Task: estimate the hybrid DFT (HSE06) result for the vacancy–nitrogen complex (VAl–NO) in θ-alumina (charge -2, spin 1, on the Al site with 4 O at a mean 1.77 Å and the O site with 3 Al at a mean 1.83 Å, about Cs symmetry, nucleus: Al with 4 O at 1.75 to 1.81 Å, 4.05 Å from the atom with the most spin).
Answer: aluminum-27 nuclear quadrupole coupling eQV_zz/h 6.02 MHz, electric field gradient asymmetry parameter 0.02, integrated spin magnetization in the atom's Voronoi volume 0.005 electrons, l = 0 projected spin population in the atom's PAW sphere 0.001 electrons, net p-electron spin within the atom's projector augmented-wave sphere 0.002 electrons and d-orbital spin population in the atom's PAW sphere 0.001 electrons